First-principles data

With r2SCAN, we obtain for Y(CN2)F (space group Cmcm) (at 300 K) a lattice thermal conductivity of 7.0 W/(m K), an isotopically pure lattice thermal conductivity of 7.0 W/(m K), a lattice thermal conductivity in 100 nm grains of 5.3 W/(m K), a lattice thermal diffusivity of 2.8 mm²/s, an isochoric heat capacity of 2.47 MJ/(m³ K) and a heat capacity weighted anharmonic linewidth percent of frequency of 1.8.